| Crystal | Space group | Theory | Formation energy from the elements [eV per atom] |
|---|---|---|---|
| ZnAu$_{3}$Sc$_{4}$ | #123 | r2SCAN meta-GGA | -0.78 |